r2SCAN+rVV10 run on clean InP(110) surface, neutral As atom on P's site, periodic surface cell, 1.47 nm² finished: Bader charge of the As atom (in the top atomic layer) = -0.67 e, Bader charge of the As atom (in the second atomic layer) = -0.85 e, Bader charge of the As atom (in the third atomic layer) = -0.87 e, Bader charge of the As atom (in the fourth atomic layer) = -0.86 e, Bader charge of the As atom (in the sixth atomic layer) = -0.86 e